Simulation summary

compound  symmetry  system  method  remark  result
Hg4SSeTe2  No. 121  -2.4% uniaxial deformation along [110]  Stillinger-Weber (force field)  -  minimum optical phonon frequency ω_min at the Γ point (imaginary modes negative) 51.06 cm⁻¹
GaAl2B2N5  Cm  +3.6% shear strain between [001] and [010]  r2SCAN  -  minimum optical phonon frequency ω_min at the Γ point (imaginary modes negative) 181.1 cm⁻¹
Ti2PdAu3  No. 99  -  r2SCAN  -  minimum optical phonon frequency ω_min at the Γ point (imaginary modes negative) 58.63 cm⁻¹
MgRh2NiC  P4/mmm  -1.6% biaxial strain in the (110) plane  r2SCAN  -  minimum optical phonon frequency ω_min at the Γ point (imaginary modes negative) 51.89 cm⁻¹
ZrMnCoGe  F-43m  -3% biaxial strain in the (001) plane  PBEsol  -  minimum optical phonon frequency ω_min at the Γ point (imaginary modes negative) 185.2 cm⁻¹
Rb2K2Sr3CaP4  No. 42  -  r2SCAN  -  minimum optical phonon frequency ω_min at the Γ point (imaginary modes negative) 30.21 cm⁻¹; average electronic part of the relative permittivity 5.037; direction-averaged n(0) 2.244
Cd5HgSe4Te2  P3m1  +1.5% uniaxial strain along [11-20]  r2SCAN  -  minimum optical phonon frequency ω_min at the Γ point (imaginary modes negative) 16.61 cm⁻¹
CsBrF2  R-3m  -  PBEsol  -  minimum optical phonon frequency ω_min at the Γ point (imaginary modes negative) 64.71 cm⁻¹; average electronic part of the relative permittivity 2.758; direction-averaged n(0) 1.661; birefringence (ne − no) 0.228
CaNiMnGe2  No. 119  -  PET-OMat-S (machine-learned potential)  -  minimum optical phonon frequency ω_min at the Γ point (imaginary modes negative) 105.5 cm⁻¹
BaPdO3  No. 12  -  r2SCAN  -  minimum optical phonon frequency ω_min at the Γ point (imaginary modes negative) 46.71 cm⁻¹; average electronic part of the relative permittivity 5.364; direction-averaged n(0) 2.316
Al4NP2As  No. 160  -  GFN1-xTB (tight binding)  -  minimum optical phonon frequency ω_min at the Γ point (imaginary modes negative) 49.45 cm⁻¹
Cs2ScInBr6  R-3  -  r2SCAN  -  minimum optical phonon frequency ω_min at the Γ point (imaginary modes negative) 14.68 cm⁻¹; average electronic part of the relative permittivity 3.634; direction-averaged n(0) 1.906
In4AsPBi2  No. 82  +0.75% (001) biaxial strain  r2SCAN  -  minimum optical phonon frequency ω_min at the Γ point (imaginary modes negative) 35.49 cm⁻¹
Co5Pd  P-3m1  at 10 GPa  PBEsol  -  minimum optical phonon frequency ω_min at the Γ point (imaginary modes negative) 77.28 cm⁻¹
LaAu2Pb2  I4/mmm  -  MACE-MPA-0 (machine-learned potential)  doubtful: it relaxed to a cell whose proportions differ from the given one's by over 8%  minimum optical phonon frequency ω_min at the Γ point (imaginary modes negative) -40.87 cm⁻¹
CdHgSeTe  No. 160  +3% biaxial (0001) strain at constant perpendicular cell length  r2SCAN  -  minimum optical phonon frequency ω_min at the Γ point (imaginary modes negative) 20.22 cm⁻¹